DFT results

## (101)-oriented α-cristobalite SiO₂ with a single-silanol surface concentration of 4.9 × 10¹⁴ cm⁻², adsorbed product of the step O-SiCl3* + H2O → O-SiCl2(OH)* + HCl (earlier: SiCl4 binds at O-H and loses Cl as HCl), coverage 0.61 per nm²
r²SCAN on r²SCAN+rVV10 geometries results
remark: the product may have lower forms
change in vacuum level on adsorption (after minus before): 0.10 eV

## an isolated pair of neutral Kr atoms, lowest electronic state found, relative to the separate atoms
scalar-relativistic Hartree-Fock results
remark: the same calculation in r2SCAN missed its lab check on noble gases' repulsion below 80 eV
E_int at R = 1.3 Å: 67.42 eV
E_int at R = 1.4 Å: 49.99 eV
E_int at R = 1.5 Å: 37.83 eV
E_int at R = 1.6 Å: 29.17 eV
E_int at R = 1.8 Å: 17.04 eV
E_int at R = 2 Å: 9.681 eV

## clean TiN(100) surface, reaction [CH3O]* + Hf(NMe2)4 → NMe2* + [CH3O]Hf(NMe2)3 (Hf(NMe2)4 = tetrakis(dimethylamido)hafnium) at a full inhibitor layer of trimethoxy(propyl)silane (bound by Si(nPr)(OMe)3 → SiC5H13O2* + CH3O*; 1.7 per nm²), less one molecule per cell,, 1.78 nm² cell, gas at 10 Pa
transition-state theory on optB88-vdW//r²SCAN+rVV10 results
remark: not checked against measurements; in the adsorbed product the ligand only bridges to the surface; with estimated vibrations
−k_B d ln k_des/d(1/T) of the gaseous product at 250 °C: 1.24 eV
log10[k_des(product) (s⁻¹)] at 250 °C: 10.7

## the reaction AlH(CH3)2I* → AlH(CH3)2* + I* on Al-terminated θ-CuAl2(001)
r²SCAN+rVV10//rev-vdW-DF2 results
remark: this method puts whole depositions too far uphill
reaction energy with each species adsorbed separately: -0.21 eV

## Cu–F bond cleavage in adsorbed CuF on Cu(111), leaving Cu* and F*
harmonic transition-state theory on RPBE//rev-vdW-DF2 results
log10(k_f/s⁻¹) at 200 °C: 10.4
log10(k_f/s⁻¹) at 300 °C: 10.9
log10(k_f/s⁻¹) at 400 °C: 11.2
log10 of the backward rate constant in site⁻¹ s⁻¹ at 300 °C and unit coverages: 12.0
log10 of the reactive sticking probability at 300 °C: 0.0

## trisilylamine adsorbed on bare Si(100), with buckled dimers (p(2×2)), coverage 0.85 per nm², intact
HSE06-D3//r²SCAN+rVV10 results
remark: the same calculation in r2SCAN+rVV10 missed its lab check; at best metastable, as a reacted form is lower in r2SCAN+rVV10
adsorption energy (negative if bound): -1.47 eV

## reaction HCl + In(OH)₂(NHIn(OH)₂(H₂O))(H₂O) → In(OH)₂(NH₂)(H₂O) + InCl(OH)₂(H₂O) in water, undissociated molecules at 1 mol/L in pure water, no explicit solvent
LC-ωPBE-D3(BJ)/SMD//B3LYP-D4 results
remark: checked against only a few measurements
Gibbs free energy of reaction at 25 °C: -92.7 kJ mol⁻¹

## wurtzite GaN, Co atom occupying a Ga lattice site (Co_{Ga}), charge 0, spin 2, about Cs symmetry, nucleus: Ga with 4 N at 1.94 to 1.96 Å, 3.16 Å from the atom with the most spin
PBEsol on HSE06 geometries results
remark: not a gapped ground state in this method
⁶⁹Ga nuclear quadrupole coupling eQV_zz/h: 4.94 MHz
Voronoi spin population of the atom: 0.011 electrons